Computed values

- YAlS3 (space group Ama2): r²SCAN+rVV10 net spin moment 0.00 μB/atom